Calculated properties

According to DFT-HSE06, a (110) slab of Sc3AuAl2 (approximately 10 Å thick, with In on the outermost Al sites) has a workfunction of 4.26 eV.